First-principles data

## Ti2Mn2Pt2AlGe [P-4m2]
PBEsol results
mass density: 10.67 g cm⁻³
⟨d_NN⟩: 2.576 angstrom
lattice constant a: 4.132 angstrom
lattice parameter c: 6.336 angstrom
Pt-site bond length averaged over the 8 nearest neighbours: 2.604 angstrom

## MgMnCu4Cd2 [P4/mmm]
r2SCAN results
mass density: 7.746 g cm⁻³
⟨d_NN⟩: 2.675 angstrom
lattice constant a: 4.401 angstrom
lattice parameter c: 6.179 angstrom
first-shell ⟨d⟩ at the Cd site: 2.802 angstrom